We ran PBE0-D3(BJ)//ωB97X-D3(BJ) on the gas-phase dissociative ionization e⁻ + CH2=CMeCOOMe → CH3C(CH2)CO2 + CH3⁺ + 2 e⁻ (parent molecule: methyl methacrylate) and found that its thermochemical threshold energy at 0 K is 13.51 eV.
We ran r2SCAN+rVV10 on the reaction O-H* + Mo(MeCp)(CO)2(NO) → O-Mo(CO)2(NO)* + MeCpH (Mo(MeCp)(CO)2(NO) = dicarbonyl(methylcyclopentadienyl)(nitrosyl)molybdenum) at a full inhibitor layer of bis(dimethylamino)dimethylsilane (bound by SiMe2(NMe2)2 + H* → SiC4H12N* + C2H7N; 1.8 per nm²) on a-Al2O3 (7.2 OH/nm²) (1.11 nm² cell) (remark: an unconfirmed saddle; one patch of a glass that a learned potential made; the slab has a lower form) and found that its Bader charge of the reacting O atom at the transition state is -1.43 e, its Bader charge of the reacting H atom at the transition state is 0.32 e, its Bader charge of the reacting Mo atom at the transition state is 1.73 e and its Bader charge of the reacting C atom at the transition state is -0.13 e.
We ran r2SCAN on r2SCAN+rVV10 geometries on the reaction Zr-O + H2O → Zr-OH + H-O of one molecule with one Zr-O bond in ZrO2 glass (at one 2.05 Å bond picked as typical, with the attacked Zr bonded to 7 O, and the leaving O to 3 Zr at angles of 98° and 140° to the bond) (remark: not checked against measurements; a learned potential made the glass; other bonds change too; the search is unsure in glasses with a metal) and found that its energy of the molecule beside the bond before it reacts (relative to the free gas and the empty glass) is 1.72 eV.
We ran HSE06+D3(BJ)//r2SCAN+rVV10 on a 2-atom Au nanocluster on the (0001) face of 4H-SiC, with one hydrogen atom bound to each outermost silicon atom (lowest form found, including any reaction with the surface) (remark: the same calculation in r2SCAN+rVV10 missed its lab check; it reacts with the surface, and a lower structure may well be missing) and found that its binding energy per atom against isolated adatoms (positive if bound) is 1.10 eV and its binding energy per atom against free atoms (positive if bound) is 2.10 eV.